Calculated properties

rubidium gold carbide (RbAuC₄) (Fmmm, no. 69)
functional: r²SCAN+rVV10, for the best-conducting or the mean polarisation
energy of the first plasmon for the polarisation of highest conductivity or averaged over polarisations: 1.59 eV

LiZr₂N₂Br₂ (R3̄m, no. 166)
functional: r²SCAN, for the best-conducting or the mean polarisation
energy of the first plasmon for the polarisation of highest conductivity or averaged over polarisations: 1.82 eV